Simulation summary

## Ta5CoSi2 (P-4m2), on the lattice of V5CoSi2
PET-OMat-S (machine-learned potential) results
elastic constant C44: 134.4 GPa
Poisson's ratio (Hill average): 0.335
longitudinal speed of sound in a polycrystal: 6.766 km/s
transverse speed of sound in a polycrystal: 3.373 km/s
elastic Debye temperature: 484.6 K

## Ge2RuZr2 (No. 127)
PET-OMat-S (machine-learned potential) results
elastic constant C44: 99.38 GPa
Poisson's ratio (Hill average): 0.249
longitudinal speed of sound in a polycrystal: 5.810 km/s
transverse speed of sound in a polycrystal: 3.358 km/s
elastic Debye temperature: 425.8 K

## CsCl-type LaMg
rVV10 results
elastic constant C44: 36.59 GPa
Poisson's ratio (Hill average): 0.254

## MnPt3 (No. 194), on the lattice of MnFe3
PET-OMat-S (machine-learned potential) results
elastic constant C44: 260.9 GPa
Poisson's ratio (Hill average): 0.377
longitudinal speed of sound in a polycrystal: 7.688 km/s
transverse speed of sound in a polycrystal: 3.419 km/s
elastic Debye temperature: 529.5 K

## Cu5HgPt4 (No. 123)
PET-OMat-S (machine-learned potential) results
elastic constant C44: 58.26 GPa
Poisson's ratio (Hill average): 0.365
longitudinal speed of sound in a polycrystal: 3.813 km/s
transverse speed of sound in a polycrystal: 1.756 km/s
elastic Debye temperature: 242.4 K

## CdCl6Rh (No. 148)
SevenNet-0 (machine-learned potential) results
elastic constant C44: 7.31 GPa
Poisson's ratio (Hill average): 0.335
longitudinal speed of sound in a polycrystal: 3.039 km/s
transverse speed of sound in a polycrystal: 1.514 km/s
elastic Debye temperature: 175.0 K

## LiNa2PSe4 (No. 82)
PET-OMat-S (machine-learned potential) results
elastic constant C44: 12.16 GPa
Poisson's ratio (Hill average): 0.343
longitudinal speed of sound in a polycrystal: 3.185 km/s
transverse speed of sound in a polycrystal: 1.559 km/s
elastic Debye temperature: 177.3 K

## Al4MnNi2 (No. 166)
PET-OMat-S (machine-learned potential) results
elastic constant C44: 72.07 GPa
Poisson's ratio (Hill average): 0.247
longitudinal speed of sound in a polycrystal: 6.729 km/s
transverse speed of sound in a polycrystal: 3.900 km/s
elastic Debye temperature: 541.1 K

## GaNb2 (No. 139), on the lattice of Nb2Sn
DFT-r2SCAN results
remark: doubtful: differences from other cells or methods may come from unequal k-meshes, smearings or other settings
elastic constant C44: 41.67 GPa

## BaCoP2V (No. 119)
MACE-MPA-0 (machine-learned potential) results
elastic constant C44: 44.71 GPa
Poisson's ratio (Hill average): 0.273
longitudinal speed of sound in a polycrystal: 4.998 km/s
transverse speed of sound in a polycrystal: 2.794 km/s
elastic Debye temperature: 344.4 K

## Ag3F7Hf (No. 160)
PET-MAD-S 1.6 (machine-learned potential) results
elastic constant C44: 16.11 GPa
Poisson's ratio (Hill average): 0.385
longitudinal speed of sound in a polycrystal: 3.399 km/s
transverse speed of sound in a polycrystal: 1.472 km/s
elastic Debye temperature: 205.6 K

## AlB2-type tungsten diboride
MACE-MPA-0 (machine-learned potential) results
elastic constant C44: 90.22 GPa
Poisson's ratio (Hill average): 0.271
longitudinal speed of sound in a polycrystal: 5.859 km/s
transverse speed of sound in a polycrystal: 3.283 km/s
elastic Debye temperature: 527.8 K